| Compound | Symmetry | Method | Isotropic aggregate V_P [km/s] | Polycrystalline transverse sound velocity [km/s] | Debye temperature from elastic constants [K] |
|---|---|---|---|---|---|
| rock-salt LaAs | Fm-3m | BLYP | 4.410 | 2.588 | 270.9 |